Relaxed structures from a DFT study of Sb at the coincidence interface of Cu(111) with Ru(0001)

They can include metastable forms and reference structures, such as a clean host or a free molecule. Learned potentials proposed many of the starting structures, and made any amorphous part.

A periodic cell (Cu90Ru48Sb), relaxed in r2SCAN with the first 25 atoms held:
139
Lattice="8.8487 2.1895 0 -6.3205 6.5684 0 0 0 23.3596" pbc="T T T"
Ru 1.865 1.82 19.224
Ru -0.64 2.51 19.224
Ru 6.286 2.876 19.211
Ru 3.736 3.631 19.201
Ru 1.248 4.398 19.211
Ru -1.245 5.075 19.206
Ru 5.706 5.415 19.201
Ru -3.764 5.81 19.211
Ru 3.176 6.228 19.201
Ru -6.305 6.564 19.224
Ru 0.625 6.946 19.206
Ru -1.931 7.631 19.206
Cu 0.414 1.442 21.442
Cu 3.009 1.428 21.478
Cu 5.542 1.465 21.459
Cu 1.751 3.516 21.503
Cu -0.872 3.696 21.478
Cu 6.797 3.752 21.503
Cu 0.398 5.747 21.459
Cu -4.779 5.815 21.503
Cu -2.171 5.871 21.459
Cu 1.633 7.959 21.478
Cu 4.341 3.645 21.597
Cu -3.459 3.742 21.597
Cu 2.886 5.696 21.597
Cu 1.69 0.728 0.171
Cu -2.113 2.913 0.213
Cu 0.401 2.886 0.17
Cu 2.97 2.891 0.216
Cu 5.531 2.884 0.223
Cu 8.026 2.88 0.167
Cu 1.651 5.043 0.226
Cu -3.387 5.135 0.226
Cu -0.869 5.093 0.183
Cu 0.429 7.244 0.182
Cu -2.084 7.294 0.183
Cu 2.938 7.258 0.213
Cu 4.215 5.084 0.272
Cu -0.835 2.143 2.244
Cu 6.772 2.142 2.249
Cu -5.875 6.539 2.246
Cu -0.83 6.534 2.241
Cu 1.689 2.164 2.252
Cu 4.233 2.162 2.26
Cu -2.103 4.349 2.257
Cu 0.411 4.333 2.254
Cu 2.951 4.343 2.281
Cu 5.494 4.338 2.276
Cu 1.699 6.525 2.257
Cu 4.227 6.546 2.279
Cu -3.355 6.56 2.255
Cu 0.443 1.42 4.318
Cu 2.968 1.429 4.316
Cu 5.502 1.414 4.295
Cu -3.348 3.604 4.316
Cu -0.827 3.592 4.308
Cu 1.696 3.609 4.325
Cu 4.229 3.608 4.323
Cu 6.766 3.595 4.312
Cu -4.603 5.811 4.316
Cu -2.083 5.797 4.297
Cu 0.445 5.793 4.296
Cu 2.974 5.803 4.324
Cu 1.72 7.989 4.302
Cu -0.797 5.049 6.333
Cu -2.079 7.246 6.346
Cu 0.468 7.252 6.333
Cu 1.722 0.694 6.391
Cu -2.073 2.847 6.367
Cu 0.45 2.866 6.395
Cu 2.965 2.879 6.388
Cu 5.499 2.854 6.354
Cu 8.045 2.87 6.379
Cu -3.328 5.058 6.357
Cu 1.721 5.068 6.372
Cu 4.242 5.058 6.374
Cu 2.997 7.271 6.362
Cu -0.78 6.51 8.341
Cu 4.211 2.121 8.41
Cu 6.773 2.124 8.399
Cu -2.018 4.309 8.363
Cu 0.483 4.329 8.433
Cu 5.5 4.267 8.393
Cu -3.322 6.502 8.427
Cu 1.756 6.548 8.398
Cu 4.245 6.525 8.397
Cu -0.791 2.112 8.477
Cu 1.717 2.139 8.492
Cu 2.977 4.335 8.459
Cu -5.846 6.53 8.462
Cu 5.429 1.354 10.398
Cu -1.905 5.745 10.411
Cu 0.544 5.878 10.415
Cu 2.945 1.256 10.537
Cu 6.717 3.483 10.529
Cu -4.649 5.772 10.542
Cu 1.669 8.056 10.498
Cu 0.451 1.407 10.591
Sb -3.269 3.533 10.595
Cu 4.167 3.462 10.559
Cu -0.604 3.62 10.554
Cu 1.794 3.609 10.556
Cu 2.936 5.859 10.555
Ru 1.473 0.37 12.822
Ru 3.379 2.193 12.831
Ru 0.815 2.884 12.817
Ru 7.824 3.245 12.823
Ru 5.283 3.984 12.848
Ru 2.721 4.688 12.833
Ru 0.18 5.424 12.834
Ru -2.347 6.232 12.835
Ru 2.105 7.244 12.833
Ru -0.389 8.013 12.831
Ru -1.692 3.639 12.866
Ru 4.588 6.573 12.866
Ru 6.318 2.902 14.943
Ru 1.258 4.359 14.937
Ru -1.28 5.095 14.933
Ru 0.629 6.911 14.921
Ru -1.9 7.652 14.92
Ru 2.526 8.735 14.947
Ru 1.891 1.812 14.95
Ru -0.642 2.529 14.951
Ru 3.785 3.64 14.96
Ru 5.673 5.453 14.974
Ru -3.8 5.827 14.958
Ru 3.149 6.177 14.972
Ru 3.364 2.169 17.1
Ru 0.833 2.907 17.1
Ru 7.786 3.259 17.104
Ru -1.687 3.63 17.103
Ru 5.257 3.985 17.121
Ru 2.726 4.731 17.121
Ru 0.2 5.463 17.078
Ru -2.315 6.188 17.083
Ru 4.637 6.552 17.121
Ru -4.847 6.917 17.103
Ru 2.097 7.282 17.102
Ru -0.43 8.003 17.079

A periodic cell (Cu90Ru48Sb), relaxed in r2SCAN with the first 25 atoms held:
139
Lattice="8.8487 2.1895 0 -6.3205 6.5684 0 0 0 23.3596" pbc="T T T"
Ru 1.865 1.82 19.224
Ru -0.64 2.51 19.224
Ru 6.286 2.876 19.211
Ru 3.736 3.631 19.201
Ru 1.248 4.398 19.211
Ru -1.245 5.075 19.206
Ru 5.706 5.415 19.201
Ru -3.764 5.81 19.211
Ru 3.176 6.228 19.201
Ru -6.305 6.564 19.224
Ru 0.625 6.946 19.206
Ru -1.931 7.631 19.206
Cu 0.414 1.442 21.442
Cu 3.009 1.428 21.478
Cu 5.542 1.465 21.459
Cu 1.751 3.516 21.503
Cu -0.872 3.696 21.478
Cu 6.797 3.752 21.503
Cu 0.398 5.747 21.459
Cu -4.779 5.815 21.503
Cu -2.171 5.871 21.459
Cu 1.633 7.959 21.478
Cu 4.341 3.645 21.597
Cu -3.459 3.742 21.597
Cu 2.886 5.696 21.597
Cu 1.693 0.736 0.166
Cu -2.11 2.922 0.213
Cu 0.403 2.895 0.171
Cu 2.973 2.9 0.213
Cu 5.534 2.893 0.224
Cu 8.027 2.889 0.168
Cu -3.385 5.142 0.224
Cu -0.867 5.1 0.185
Cu 1.652 5.051 0.229
Cu -2.081 7.302 0.181
Cu 0.431 7.252 0.182
Cu 2.94 7.265 0.213
Cu 4.217 5.091 0.271
Cu -0.831 2.162 2.247
Cu 1.694 2.18 2.245
Cu 6.778 2.159 2.249
Cu -0.825 6.55 2.244
Cu -5.871 6.556 2.241
Cu -3.35 6.575 2.248
Cu 4.239 2.178 2.255
Cu -2.101 4.365 2.259
Cu 0.413 4.351 2.26
Cu 2.954 4.357 2.28
Cu 5.499 4.355 2.276
Cu 1.701 6.541 2.26
Cu 4.23 6.558 2.276
Cu 0.452 1.445 4.311
Cu 5.513 1.442 4.296
Cu 2.977 1.451 4.303
Cu -3.345 3.626 4.322
Cu -0.826 3.622 4.318
Cu 1.7 3.631 4.322
Cu 4.237 3.629 4.317
Cu 6.773 3.624 4.313
Cu -4.597 5.83 4.304
Cu -2.077 5.821 4.3
Cu 0.448 5.818 4.308
Cu 2.976 5.822 4.322
Cu 1.728 8.013 4.301
Cu -2.056 7.287 6.335
Cu 0.48 7.29 6.341
Cu 1.733 0.722 6.367
Cu -2.075 2.884 6.385
Cu 0.447 2.902 6.39
Cu 2.971 2.906 6.369
Cu 5.512 2.9 6.36
Cu 8.05 2.91 6.367
Cu -3.317 5.085 6.356
Cu -0.801 5.084 6.359
Cu 1.722 5.094 6.377
Cu 4.248 5.075 6.372
Cu 3.009 7.29 6.356
Cu 4.231 2.187 8.393
Cu 6.775 2.188 8.404
Cu -2.025 4.319 8.424
Cu 0.482 4.375 8.444
Cu 4.287 6.506 8.38
Cu -5.867 6.58 8.403
Cu -3.267 6.554 8.372
Cu -0.762 6.558 8.363
Cu 1.762 6.579 8.402
Cu -0.802 2.163 8.481
Cu 1.715 2.194 8.453
Cu 5.509 4.341 8.456
Cu 2.989 4.367 8.452
Cu 5.433 1.442 10.399
Cu -1.851 5.74 10.438
Cu 0.576 5.916 10.435
Cu 2.999 1.41 10.483
Cu -0.655 3.642 10.543
Cu 6.725 3.633 10.54
Cu 3.001 5.797 10.549
Cu 1.601 8.121 10.511
Cu 0.433 1.487 10.59
Cu -3.213 3.53 10.576
Cu 1.783 3.643 10.552
Cu 4.207 3.597 10.551
Sb -4.537 5.755 10.568
Ru 3.389 2.2 12.837
Ru 0.818 2.888 12.82
Ru 7.809 3.243 12.819
Ru -1.712 3.626 12.833
Ru 5.293 4 12.828
Ru 2.726 4.685 12.836
Ru 0.174 5.411 12.834
Ru -2.332 6.215 12.849
Ru 2.089 7.229 12.836
Ru -0.392 8 12.834
Ru 1.466 0.385 12.86
Ru 4.613 6.528 12.86
Ru -0.645 2.529 14.945
Ru 6.313 2.898 14.937
Ru 1.256 4.357 14.945
Ru -1.284 5.083 14.926
Ru 0.629 6.905 14.921
Ru -1.904 7.65 14.923
Ru 1.894 1.818 14.957
Ru 3.789 3.637 14.962
Ru 5.677 5.445 14.968
Ru -3.803 5.815 14.958
Ru 3.153 6.173 14.971
Ru 2.518 8.73 14.952
Ru 3.365 2.167 17.104
Ru 0.831 2.904 17.101
Ru 7.785 3.257 17.102
Ru -1.688 3.628 17.103
Ru 5.257 3.983 17.12
Ru 2.725 4.73 17.119
Ru 0.197 5.46 17.077
Ru -2.316 6.186 17.082
Ru 4.638 6.548 17.123
Ru -4.847 6.915 17.104
Ru 2.097 7.28 17.104
Ru -0.431 8 17.079

A periodic cell (Cu90Ru48Sb), relaxed in r2SCAN with the first 25 atoms held:
139
Lattice="8.8487 2.1895 0 -6.3205 6.5684 0 0 0 23.3596" pbc="T T T"
Ru 1.865 1.82 19.224
Ru -0.64 2.51 19.224
Ru 6.286 2.876 19.211
Ru 3.736 3.631 19.201
Ru 1.248 4.398 19.211
Ru -1.245 5.075 19.206
Ru 5.706 5.415 19.201
Ru -3.764 5.81 19.211
Ru 3.176 6.228 19.201
Ru -6.305 6.564 19.224
Ru 0.625 6.946 19.206
Ru -1.931 7.631 19.206
Cu 0.414 1.442 21.442
Cu 3.009 1.428 21.478
Cu 5.542 1.465 21.459
Cu 1.751 3.516 21.503
Cu -0.872 3.696 21.478
Cu 6.797 3.752 21.503
Cu 0.398 5.747 21.459
Cu -4.779 5.815 21.503
Cu -2.171 5.871 21.459
Cu 1.633 7.959 21.478
Cu 4.341 3.645 21.597
Cu -3.459 3.742 21.597
Cu 2.886 5.696 21.597
Cu 1.69 0.74 0.167
Cu -2.114 2.927 0.215
Cu 0.4 2.899 0.169
Cu 2.97 2.904 0.214
Cu 5.531 2.898 0.224
Cu 8.025 2.892 0.167
Cu -3.388 5.146 0.226
Cu -0.872 5.105 0.185
Cu 1.649 5.055 0.226
Cu -2.086 7.306 0.182
Cu 0.427 7.257 0.182
Cu 2.937 7.268 0.212
Cu 4.214 5.096 0.271
Cu -0.836 2.169 2.244
Cu 1.688 2.188 2.243
Cu 6.771 2.167 2.248
Cu -5.876 6.561 2.24
Cu -0.834 6.56 2.243
Cu 4.232 2.188 2.256
Cu -2.108 4.375 2.265
Cu 0.406 4.359 2.254
Cu 2.949 4.367 2.278
Cu 5.494 4.365 2.28
Cu 1.695 6.548 2.255
Cu -3.357 6.584 2.253
Cu 4.225 6.567 2.279
Cu 0.444 1.451 4.304
Cu 2.968 1.468 4.306
Cu 5.502 1.458 4.295
Cu -3.353 3.642 4.331
Cu -0.834 3.631 4.313
Cu 1.69 3.644 4.311
Cu 4.227 3.649 4.32
Cu 6.767 3.635 4.314
Cu -4.605 5.842 4.313
Cu -2.087 5.838 4.307
Cu 0.435 5.83 4.299
Cu 2.967 5.835 4.322
Cu 1.719 8.021 4.296
Cu -2.074 7.309 6.346
Cu 0.459 7.3 6.33
Cu 1.733 0.741 6.368
Cu -2.085 2.898 6.383
Cu 0.442 2.906 6.371
Cu 2.961 2.937 6.37
Cu 5.49 2.927 6.355
Cu 8.047 2.914 6.367
Cu -3.328 5.106 6.376
Cu -0.815 5.093 6.351
Cu 1.709 5.105 6.358
Cu 4.235 5.113 6.389
Cu 3.001 7.308 6.363
Cu 4.199 2.212 8.402
Cu 6.723 2.215 8.356
Cu -2.053 4.339 8.425
Cu 0.469 4.37 8.411
Cu -5.796 6.595 8.415
Cu -3.303 6.561 8.42
Cu -0.806 6.562 8.358
Cu 1.754 6.57 8.361
Cu -0.807 2.192 8.454
Cu 1.717 2.212 8.453
Cu 2.978 4.407 8.461
Cu 5.486 4.378 8.458
Cu 4.286 6.565 8.451
Cu 5.33 1.448 10.421
Cu -1.964 5.751 10.427
Cu 0.505 5.851 10.39
Cu 2.927 1.367 10.498
Cu -0.683 3.67 10.527
Cu -4.468 5.783 10.542
Cu 0.51 1.543 10.577
Cu -3.282 3.644 10.563
Cu 4.18 3.625 10.556
Cu 1.773 3.696 10.551
Cu 6.686 3.776 10.552
Cu 3.062 5.864 10.574
Sb 1.652 8.162 10.554
Ru 1.48 0.367 12.82
Ru -1.033 1.073 12.836
Ru 3.392 2.189 12.822
Ru 0.824 2.889 12.819
Ru -1.72 3.626 12.824
Ru 5.288 4.002 12.833
Ru 2.737 4.683 12.838
Ru 0.177 5.403 12.834
Ru -2.352 6.211 12.832
Ru 4.614 6.55 12.837
Ru 2.117 7.217 12.885
Ru -0.41 7.991 12.864
Ru 1.89 1.806 14.939
Ru -0.642 2.534 14.943
Ru 6.313 2.899 14.945
Ru 1.261 4.357 14.944
Ru -1.282 5.083 14.921
Ru -3.805 5.814 14.944
Ru 0.625 6.897 14.944
Ru -1.903 7.646 14.921
Ru 3.788 3.631 14.961
Ru 5.675 5.447 14.961
Ru 3.168 6.165 14.986
Ru 2.53 8.73 14.957
Ru 3.362 2.165 17.101
Ru 0.834 2.902 17.099
Ru 7.787 3.258 17.102
Ru -1.689 3.627 17.099
Ru 5.257 3.983 17.12
Ru 2.726 4.726 17.122
Ru 0.197 5.455 17.081
Ru -2.316 6.183 17.079
Ru 4.642 6.549 17.125
Ru -4.845 6.914 17.104
Ru 2.099 7.278 17.105
Ru -0.432 7.999 17.084

A periodic cell (Cu90Ru48Sb), relaxed in r2SCAN with the first 25 atoms held:
139
Lattice="8.8487 2.1895 0 -6.3205 6.5684 0 0 0 23.3596" pbc="T T T"
Ru 1.865 1.82 19.224
Ru -0.64 2.51 19.224
Ru 6.286 2.876 19.211
Ru 3.736 3.631 19.201
Ru 1.248 4.398 19.211
Ru -1.245 5.075 19.206
Ru 5.706 5.415 19.201
Ru -3.764 5.81 19.211
Ru 3.176 6.228 19.201
Ru -6.305 6.564 19.224
Ru 0.625 6.946 19.206
Ru -1.931 7.631 19.206
Cu 0.414 1.442 21.442
Cu 3.009 1.428 21.478
Cu 5.542 1.465 21.459
Cu 1.751 3.516 21.503
Cu -0.872 3.696 21.478
Cu 6.797 3.752 21.503
Cu 0.398 5.747 21.459
Cu -4.779 5.815 21.503
Cu -2.171 5.871 21.459
Cu 1.633 7.959 21.478
Cu 4.341 3.645 21.597
Cu -3.459 3.742 21.597
Cu 2.886 5.696 21.597
Cu 1.697 0.727 0.169
Cu -2.107 2.912 0.213
Cu 0.408 2.884 0.168
Cu 2.977 2.89 0.215
Cu 5.538 2.884 0.223
Cu 8.032 2.878 0.167
Cu 1.658 5.04 0.227
Cu -3.381 5.133 0.227
Cu -0.864 5.09 0.182
Cu 0.436 7.243 0.181
Cu -2.078 7.292 0.181
Cu 2.945 7.255 0.214
Cu 4.22 5.083 0.274
Cu -0.824 2.142 2.242
Cu 6.785 2.139 2.246
Cu 1.701 2.163 2.248
Cu -5.863 6.537 2.244
Cu -0.818 6.53 2.239
Cu 4.247 2.16 2.257
Cu -2.095 4.346 2.257
Cu 0.421 4.33 2.253
Cu 2.963 4.339 2.285
Cu 5.506 4.337 2.278
Cu 1.711 6.519 2.258
Cu 4.237 6.542 2.282
Cu -3.343 6.559 2.252
Cu 0.462 1.418 4.307
Cu 2.989 1.429 4.31
Cu 5.523 1.41 4.293
Cu -3.334 3.6 4.323
Cu -0.814 3.591 4.307
Cu 1.71 3.607 4.324
Cu 4.249 3.604 4.327
Cu 6.784 3.589 4.308
Cu -4.585 5.808 4.313
Cu -2.067 5.795 4.295
Cu 0.459 5.786 4.299
Cu 2.991 5.796 4.331
Cu 1.741 7.98 4.298
Cu -0.786 5.042 6.344
Cu -2.053 7.247 6.34
Cu 0.498 7.248 6.329
Cu 1.744 0.697 6.372
Cu -2.059 2.829 6.363
Cu 0.463 2.865 6.385
Cu 2.983 2.883 6.383
Cu 5.524 2.852 6.358
Cu 8.076 2.86 6.359
Cu -3.307 5.049 6.359
Cu 1.739 5.065 6.38
Cu 4.266 5.051 6.393
Cu 3.034 7.258 6.367
Cu -0.728 6.529 8.329
Cu 4.231 2.142 8.398
Cu 6.816 2.142 8.383
Cu -2.031 4.228 8.363
Cu 0.515 4.316 8.435
Cu 5.52 4.279 8.447
Cu -5.81 6.52 8.445
Cu -3.321 6.506 8.388
Cu 1.804 6.549 8.403
Cu 4.299 6.494 8.448
Cu -0.772 2.092 8.455
Cu 1.734 2.142 8.475
Cu 3.008 4.343 8.471
Cu 5.513 1.463 10.37
Cu 0.688 5.87 10.443
Cu 2.956 1.315 10.515
Cu -0.605 3.463 10.539
Cu 6.75 3.595 10.526
Sb -1.901 5.629 10.504
Cu -4.628 5.729 10.537
Cu 1.698 8.088 10.489
Cu 0.508 1.365 10.579
Cu -3.32 3.455 10.567
Cu 4.213 3.527 10.557
Cu 1.819 3.602 10.556
Cu 3.073 5.824 10.562
Ru 3.378 2.205 12.835
Ru 0.818 2.881 12.814
Ru 7.818 3.251 12.806
Ru -1.72 3.633 12.836
Ru 5.288 4.008 12.823
Ru 2.725 4.692 12.828
Ru 4.595 6.554 12.832
Ru -4.858 6.929 12.822
Ru 2.101 7.237 12.815
Ru -0.397 8.021 12.843
Ru 0.183 5.423 12.854
Ru -2.358 6.229 12.915
Ru 1.888 1.81 14.946
Ru -0.647 2.534 14.936
Ru 6.314 2.904 14.931
Ru 1.254 4.356 14.934
Ru 0.627 6.911 14.922
Ru 2.52 8.734 14.938
Ru 4.42 1.102 14.952
Ru 3.786 3.643 14.957
Ru -1.282 5.086 14.956
Ru 5.671 5.454 14.965
Ru -3.819 5.815 14.973
Ru 3.156 6.181 14.954
Ru 3.359 2.173 17.103
Ru 0.831 2.906 17.099
Ru 7.785 3.26 17.1
Ru -1.69 3.626 17.104
Ru 5.256 3.986 17.118
Ru 2.724 4.733 17.115
Ru 0.201 5.463 17.08
Ru -2.318 6.189 17.086
Ru 4.635 6.548 17.124
Ru -4.851 6.918 17.104
Ru 2.098 7.283 17.099
Ru -0.427 8.004 17.085

A periodic cell (Cu90Ru48Sb), relaxed in r2SCAN with the first 25 atoms held:
139
Lattice="8.8487 2.1895 0 -6.3205 6.5684 0 0 0 23.3596" pbc="T T T"
Ru 1.865 1.82 19.224
Ru -0.64 2.51 19.224
Ru 6.286 2.876 19.211
Ru 3.736 3.631 19.201
Ru 1.248 4.398 19.211
Ru -1.245 5.075 19.206
Ru 5.706 5.415 19.201
Ru -3.764 5.81 19.211
Ru 3.176 6.228 19.201
Ru -6.305 6.564 19.224
Ru 0.625 6.946 19.206
Ru -1.931 7.631 19.206
Cu 0.414 1.442 21.442
Cu 3.009 1.428 21.478
Cu 5.542 1.465 21.459
Cu 1.751 3.516 21.503
Cu -0.872 3.696 21.478
Cu 6.797 3.752 21.503
Cu 0.398 5.747 21.459
Cu -4.779 5.815 21.503
Cu -2.171 5.871 21.459
Cu 1.633 7.959 21.478
Cu 4.341 3.645 21.597
Cu -3.459 3.742 21.597
Cu 2.886 5.696 21.597
Cu 1.687 0.737 0.166
Cu -2.117 2.925 0.213
Cu 0.397 2.896 0.166
Cu 2.969 2.902 0.213
Cu 5.529 2.894 0.225
Cu 8.022 2.89 0.167
Cu -3.391 5.144 0.224
Cu -0.874 5.103 0.185
Cu 1.647 5.054 0.226
Cu -2.087 7.303 0.184
Cu 0.425 7.254 0.185
Cu 2.934 7.266 0.213
Cu 4.212 5.094 0.272
Cu -0.843 2.165 2.241
Cu 1.683 2.184 2.24
Cu -5.883 6.556 2.241
Cu -0.837 6.554 2.248
Cu 4.229 2.181 2.258
Cu 6.766 2.162 2.251
Cu -2.113 4.37 2.261
Cu 0.403 4.354 2.252
Cu 2.945 4.361 2.278
Cu 5.489 4.359 2.277
Cu 1.691 6.543 2.26
Cu -3.364 6.578 2.251
Cu 4.22 6.563 2.278
Cu 0.434 1.447 4.298
Cu 5.496 1.447 4.302
Cu 2.959 1.458 4.305
Cu -3.361 3.634 4.322
Cu -0.84 3.627 4.308
Cu 1.686 3.636 4.312
Cu 4.224 3.639 4.321
Cu 6.759 3.628 4.312
Cu -4.618 5.835 4.311
Cu -2.099 5.83 4.304
Cu 0.43 5.819 4.304
Cu 2.963 5.826 4.321
Cu 1.709 8.013 4.305
Cu -0.831 5.091 6.35
Cu -2.087 7.297 6.348
Cu 0.452 7.285 6.347
Cu 1.709 0.728 6.364
Cu -2.098 2.895 6.368
Cu 0.433 2.907 6.365
Cu 2.963 2.925 6.364
Cu 5.494 2.909 6.364
Cu 8.034 2.903 6.363
Cu -3.349 5.093 6.367
Cu 1.706 5.101 6.366
Cu 4.232 5.098 6.388
Cu 2.987 7.284 6.366
Cu -0.852 2.185 8.409
Cu 1.731 2.209 8.407
Cu 4.207 2.195 8.406
Cu 6.742 2.178 8.397
Cu -2.077 4.335 8.416
Cu 0.455 4.396 8.405
Cu -5.857 6.528 8.408
Cu -3.325 6.535 8.4
Cu -0.814 6.56 8.366
Cu 1.741 6.581 8.413
Cu 2.972 4.397 8.459
Cu 5.478 4.356 8.457
Cu 4.263 6.545 8.46
Cu 5.402 1.44 10.407
Cu -1.996 5.753 10.418
Cu 0.495 5.935 10.423
Cu 3.024 1.313 10.494
Cu 6.629 3.628 10.547
Cu -0.721 3.747 10.511
Cu 1.757 3.763 10.549
Cu 1.574 8.055 10.502
Sb 0.447 1.448 10.616
Cu -3.284 3.586 10.567
Cu 4.151 3.616 10.563
Cu -4.513 5.725 10.551
Cu 3 5.914 10.57
Ru 3.397 2.196 12.829
Ru -1.727 3.63 12.83
Ru 5.286 4 12.832
Ru 2.738 4.697 12.832
Ru 0.185 5.416 12.834
Ru -2.343 6.208 12.835
Ru 4.612 6.552 12.834
Ru 2.113 7.23 12.829
Ru -0.39 8 12.833
Ru 0.826 2.914 12.855
Ru 7.785 3.233 12.853
Ru -4.827 6.91 12.858
Ru 6.309 2.897 14.948
Ru -1.278 5.083 14.92
Ru 0.633 6.906 14.92
Ru -1.902 7.648 14.917
Ru 1.898 1.809 14.951
Ru -0.647 2.533 14.951
Ru 3.787 3.635 14.962
Ru 1.264 4.362 14.952
Ru 5.676 5.447 14.965
Ru -3.796 5.809 14.955
Ru 3.162 6.177 14.967
Ru 2.526 8.724 14.952
Ru 3.365 2.166 17.102
Ru 0.834 2.904 17.102
Ru 7.786 3.257 17.103
Ru -1.688 3.629 17.102
Ru 5.256 3.984 17.121
Ru 2.729 4.731 17.12
Ru 0.199 5.461 17.077
Ru -2.312 6.185 17.08
Ru 4.639 6.547 17.122
Ru -4.845 6.913 17.105
Ru 2.098 7.279 17.103
Ru -0.431 7.997 17.079

A periodic cell (Cu90Ru48Sb), relaxed in r2SCAN with the first 25 atoms held:
139
Lattice="8.8487 2.1895 0 -6.3205 6.5684 0 0 0 23.3596" pbc="T T T"
Ru 1.865 1.82 19.224
Ru -0.64 2.51 19.224
Ru 6.286 2.876 19.211
Ru 3.736 3.631 19.201
Ru 1.248 4.398 19.211
Ru -1.245 5.075 19.206
Ru 5.706 5.415 19.201
Ru -3.764 5.81 19.211
Ru 3.176 6.228 19.201
Ru -6.305 6.564 19.224
Ru 0.625 6.946 19.206
Ru -1.931 7.631 19.206
Cu 0.414 1.442 21.442
Cu 3.009 1.428 21.478
Cu 5.542 1.465 21.459
Cu 1.751 3.516 21.503
Cu -0.872 3.696 21.478
Cu 6.797 3.752 21.503
Cu 0.398 5.747 21.459
Cu -4.779 5.815 21.503
Cu -2.171 5.871 21.459
Cu 1.633 7.959 21.478
Cu 4.341 3.645 21.597
Cu -3.459 3.742 21.597
Cu 2.886 5.696 21.597
Cu 1.684 0.739 0.168
Cu -2.116 2.925 0.213
Cu 0.395 2.899 0.167
Cu 2.965 2.902 0.21
Cu 5.528 2.895 0.223
Cu 8.021 2.892 0.172
Cu -3.392 5.146 0.221
Cu -0.875 5.105 0.18
Cu 1.646 5.057 0.222
Cu -2.089 7.305 0.179
Cu 0.424 7.258 0.182
Cu 2.934 7.269 0.213
Cu 4.212 5.095 0.267
Cu -0.842 2.169 2.249
Cu 1.675 2.187 2.241
Cu 0.4 4.363 2.247
Cu -5.887 6.56 2.249
Cu -3.368 6.581 2.245
Cu -0.843 6.562 2.236
Cu 4.22 2.185 2.251
Cu 6.761 2.167 2.256
Cu -2.112 4.374 2.252
Cu 2.941 4.366 2.267
Cu 5.488 4.36 2.274
Cu 1.689 6.552 2.255
Cu 4.22 6.566 2.272
Cu 0.43 1.449 4.321
Cu 2.946 1.454 4.293
Cu 5.482 1.458 4.296
Cu -3.347 3.642 4.308
Cu -0.835 3.637 4.308
Cu 1.678 3.646 4.3
Cu 4.22 3.643 4.307
Cu 6.76 3.634 4.323
Cu -4.619 5.835 4.313
Cu -2.101 5.836 4.291
Cu 0.418 5.843 4.287
Cu 2.961 5.838 4.308
Cu 1.703 8.024 4.316
Cu 2.944 2.885 6.317
Cu -0.841 5.104 6.341
Cu 1.654 5.139 6.312
Cu 4.268 5.13 6.325
Cu -2.101 7.292 6.337
Cu 0.428 7.314 6.35
Cu 1.699 0.722 6.389
Cu -2.079 2.901 6.38
Cu 0.417 2.904 6.381
Cu 5.497 2.911 6.364
Cu 8.028 2.911 6.405
Cu -3.343 5.107 6.362
Cu 2.978 7.319 6.373
Cu 4.217 2.13 8.408
Cu 6.74 2.206 8.448
Cu -2.084 4.343 8.42
Cu 0.358 4.392 8.437
Cu -3.343 6.555 8.43
Cu -0.83 6.568 8.37
Cu 1.686 6.686 8.429
Cu 1.645 2.136 8.49
Cu -0.83 2.167 8.499
Sb 2.951 4.413 8.485
Cu 5.552 4.366 8.47
Cu -5.869 6.578 8.499
Cu 4.291 6.63 8.469
Cu 5.379 1.443 10.431
Cu -2.005 5.738 10.424
Cu 2.916 1.321 10.539
Cu -0.71 3.653 10.543
Cu 0.477 5.974 10.451
Cu 1.633 8.154 10.548
Cu 0.434 1.459 10.611
Cu -3.288 3.613 10.587
Cu 4.177 3.593 10.647
Cu 1.716 3.676 10.639
Cu 6.692 3.668 10.573
Cu -4.581 5.786 10.561
Cu 2.972 5.959 10.655
Ru 1.472 0.364 12.824
Ru 3.389 2.188 12.839
Ru 0.815 2.875 12.84
Ru 7.818 3.243 12.821
Ru -1.719 3.626 12.84
Ru 0.188 5.404 12.837
Ru -2.343 6.212 12.834
Ru 4.608 6.556 12.837
Ru 2.109 7.24 12.841
Ru -0.382 8.001 12.842
Ru 5.299 4.003 12.851
Ru 2.741 4.688 12.859
Ru 6.318 2.895 14.948
Ru -1.278 5.084 14.924
Ru -3.799 5.816 14.944
Ru 0.631 6.903 14.925
Ru -1.897 7.646 14.924
Ru 2.528 8.73 14.949
Ru 1.893 1.804 14.95
Ru -0.645 2.528 14.954
Ru 3.792 3.631 14.969
Ru 1.259 4.353 14.95
Ru 5.677 5.45 14.967
Ru 3.161 6.177 14.97
Ru 3.365 2.165 17.103
Ru 0.834 2.902 17.103
Ru 7.788 3.256 17.102
Ru -1.688 3.628 17.102
Ru 5.259 3.984 17.12
Ru 2.728 4.73 17.12
Ru 0.199 5.459 17.079
Ru -2.315 6.184 17.08
Ru 4.64 6.549 17.121
Ru -4.845 6.912 17.103
Ru 2.099 7.28 17.102
Ru -0.429 7.998 17.082
